## CaF2 (space group Fm-3m), -1.5% uniaxial strain along [111]
G0W0+BSE results
exciton binding energy (lowest direct state): 1.315 eV
E_X (lowest bright state): 9.783 eV
refractive index at λ = 589 nm from the Bethe–Salpeter equation: 1.522
experiment: unstrained CaF2 (Fm-3m): exciton binding energy = 1 eV (single crystal, from exciton peak to conduction band bottom, spectra accuracy about 0.6 eV, X-ray emission/quantum yield spectra), refractive index = 1.4 (approximate)